Simulation summary

C40 TaSi2 (P6422), (0001) surface, 4.4 Å film by GGA-PBE -> D(E) averaged from about 0.2 eV below to about 0.2 eV above EF 0.580 states/eV per atom
As2BaCoNi (I-4m2) by DFT-LDA -> D(E) averaged from about 0.2 eV below to about 0.2 eV above EF 1.040 states/eV per atom, spin polarization around the Fermi energy -13.39 %, largest local magnetic moment (spin contribution) 0.391 μB
Au3Cd2 (001) (C2/m), 14.2 Å film by GGA-PBEsol -> D(E) averaged from about 0.2 eV below to about 0.2 eV above EF 0.258 states/eV per atom
ordered WGe0.5Si1.5 (010) (Amm2), 9.2 Å film by MS2 -> D(E) averaged from about 0.2 eV below to about 0.2 eV above EF 0.529 states/eV per atom
Heusler Ag2LiSn (110), 9.3 Å film by PBE+D2 -> D(E) averaged from about 0.2 eV below to about 0.2 eV above EF 0.286 states/eV per atom
MgAg2La (Fm-3m), (110) surface, 10.1 Å film by GGA-PBEsol -> D(E) averaged from about 0.2 eV below to about 0.2 eV above EF 0.792 states/eV per atom
WRuO4 (Cmmm), (100) surface, 6.8 Å film by GGA-PBE (remark: doubtful) -> D(E) averaged from about 0.2 eV below to about 0.2 eV above EF 0.754 states/eV per atom
Ag3V (111) (Pm-3m), 4.8 Å film by GGA-PBE -> D(E) averaged from about 0.2 eV below to about 0.2 eV above EF 1.139 states/eV per atom, spin polarization around the Fermi energy 73.62 %, largest local magnetic moment (spin contribution) 2.716 μB